First-principles data

Hf2TaVS4Se4 (C2/m)
functional: HISS
magnetic moment: 0.17 μB/atom